Formula & Symmetry & System & Functional & Remark & Result \\
\hline
Si$_{3}$GeSn$_{2}$ & No. 156 & - & r2SCAN & - & density of states within about 0.2 eV of the Fermi energy 0.205 states/eV per atom \\
Nb4CN3 & Cmmm & +3% shear strain between [001] and [100] & PBE & - & density of states within about 0.2 eV of the Fermi energy 0.413 states/eV per atom; strain energy 6.909 meV atom⁻¹; tangential stress 6.655 GPa \\
NiAs-type MoN & - & - & rSCAN & - & density of states within about 0.2 eV of the Fermi energy 0.437 states/eV per atom; average v$_{F}$ 7.345 10⁵ m/s \\
HfTaCN & No. 156 & on the lattice of HfWCN & LDA & - & density of states within about 0.2 eV of the Fermi energy 0.640 states/eV per atom; average v$_{F}$ 3.337 10⁵ m/s \\
AuMnP & No. 189 & - & r2SCAN & - & density of states within about 0.2 eV of the Fermi energy 0.581 states/eV per atom; spin polarization around the Fermi energy -22.35 %; largest local spin magnetic moment μ$_{spin}$ 4.041 μ_B \\
Mg3Na2P2S & P4/mmm & -0.8% biaxial strain in the (001) plane & PBEsol & - & density of states within about 0.2 eV of the Fermi energy 0.190 states/eV per atom; strain energy 1.094 meV atom⁻¹; average of the two in-plane principal stresses (tension taken as positive) -1.022 GPa \\
SrAg$_{2}$Si$_{2}$ & No. 139 & - & PBEsol & - & density of states within about 0.2 eV of the Fermi energy 0.295 states/eV per atom \\
Pt$_{3}$PdGeSi$_{3}$ & No. 6 & +1.6% biaxial strain in the (001) plane & r2SCAN & - & density of states within about 0.2 eV of the Fermi energy 0.229 states/eV per atom; strain energy 5.907 meV atom⁻¹; average of the two in-plane principal stresses (tension taken as positive) 3.860 GPa \\
W$_{3}$GeSi$_{5}$ & No. 8 & -1.5% uniaxial strain along [010] & r2SCAN & doubtful & density of states within about 0.2 eV of the Fermi energy 0.076 states/eV per atom \\
Pd$_{3}$AlPb$_{2}$Br$_{2}$ & No. 44 & - & rev-vdW-DF2 & doubtful: the k-mesh, or the interpolation on it, may be too coarse & density of states within about 0.2 eV of the Fermi energy 0.350 states/eV per atom \\
La$_{3}$Tl & No. 221 & - & PBE & - & density of states within about 0.2 eV of the Fermi energy 1.291 states/eV per atom \\
Ge2Sc2Te5 & R3m & - & rev-vdW-DF2 & - & density of states within about 0.2 eV of the Fermi energy 0.211 states/eV per atom \\
TaRhRu$_{2}$ & No. 123 & - & WC & - & density of states within about 0.2 eV of the Fermi energy 0.957 states/eV per atom; average v$_{F}$ 4.693 10⁵ m/s \\
Pb$_{2}$BiNbO$_{6}$ & No. 123 & on the lattice of Ba2BiNbO6 & PBE & - & density of states within about 0.2 eV of the Fermi energy 0.165 states/eV per atom \\
Nb$_{2}$AsP & No. 44 & - & AM05 & doubtful & density of states within about 0.2 eV of the Fermi energy 0.174 states/eV per atom \\
MnRhNiSn & No. 216 & at 15 GPa & r2SCAN & - & density of states within about 0.2 eV of the Fermi energy 0.645 states/eV per atom; average v$_{F}$ 4.607 10⁵ m/s; spin polarization around the Fermi energy -42.50 %; largest local spin magnetic moment μ$_{spin}$ 3.818 μ_B \\
TaSnS$_{2}$Te$_{2}$ & No. 187 & - & rev-vdW-DF2 & - & density of states within about 0.2 eV of the Fermi energy 0.563 states/eV per atom \\
V$_{2}$O$_{2}$Se & No. 109 & - & PBEsol & - & density of states within about 0.2 eV of the Fermi energy 0.831 states/eV per atom; spin polarization around the Fermi energy 28.49 %; largest local spin magnetic moment μ$_{spin}$ 1.134 μ_B \\
CoPdSi$_{2}$ & No. 4 & +1.6% biaxial strain in the (001) plane, other dimensions held & PBE & - & density of states within about 0.2 eV of the Fermi energy 0.463 states/eV per atom; strain energy 7.332 meV atom⁻¹; average of the two in-plane principal stresses (tension taken as positive) 5.545 GPa \\
HfMoN$_{2}$ & No. 123 & on the lattice of HfZrN2 & LDA & - & density of states within about 0.2 eV of the Fermi energy 0.707 states/eV per atom; average v$_{F}$ 4.651 10⁵ m/s \\
BiSbO$_{4}$ & No. 115 & at 15 GPa & PBEsol & - & density of states within about 0.2 eV of the Fermi energy 0.154 states/eV per atom \\
TaGa3 & I4/mmm & - & PBE & - & density of states within about 0.2 eV of the Fermi energy 0.215 states/eV per atom; average v$_{F}$ 3.720 10⁵ m/s \\
TaNbN$_{2}$ & No. 187 & -2% biaxial strain in the (0001) plane & LAK & - & density of states within about 0.2 eV of the Fermi energy 0.141 states/eV per atom \\
Cu2PF & R-3m & at 2 GPa & LDA & - & density of states within about 0.2 eV of the Fermi energy 0.313 states/eV per atom; average v$_{F}$ 6.093 10⁵ m/s \\
Ru & No. 225 & - & PW91 & - & density of states within about 0.2 eV of the Fermi energy 1.124 states/eV per atom; average v$_{F}$ 6.650 10⁵ m/s \\
BiNbSe$_{4}$ & No. 187 & -3.6% biaxial strain in the (0001) plane, other dimensions held & PBE+D3(BJ) & - & density of states within about 0.2 eV of the Fermi energy 0.848 states/eV per atom; strain energy 25.26 meV atom⁻¹; average of the two in-plane principal stresses (tension taken as positive) -4.703 GPa \\
RuFeCTe & Pmn21 & - & PBEsol & - & density of states within about 0.2 eV of the Fermi energy 0.737 states/eV per atom; largest local spin magnetic moment μ$_{spin}$ 1.243 μ_B \\
Au$_{4}$GaPb & No. 146 & - & PBEsol & - & density of states within about 0.2 eV of the Fermi energy 0.371 states/eV per atom \\
Tl$_{2}$DyCuCl$_{6}$ & No. 225 & - & LDA & - & density of states within about 0.2 eV of the Fermi energy 1.778 states/eV per atom; spin polarization around the Fermi energy -99.94 %; largest local spin magnetic moment μ$_{spin}$ 4.723 μ_B \\
MgCrO$_{3}$ & No. 221 & - & PBE & - & density of states within about 0.2 eV of the Fermi energy 0.726 states/eV per atom; spin polarization around the Fermi energy 99.67 %; largest local spin magnetic moment μ$_{spin}$ 1.771 μ_B \\
TaWSSe$_{3}$ & No. 156 & -0.75% biaxial strain in the (0001) plane & r²SCAN+rVV10 & - & density of states within about 0.2 eV of the Fermi energy 0.406 states/eV per atom; strain energy 1.839 meV atom⁻¹; average of the two in-plane principal stresses (tension taken as positive) -1.835 GPa \\
ZrWMo$_{2}$N$_{4}$ & No. 164 & -1% biaxial strain in the (11-20) plane & PBE & doubtful: the k-mesh, or the interpolation on it, may be too coarse & density of states within about 0.2 eV of the Fermi energy 0.392 states/eV per atom \\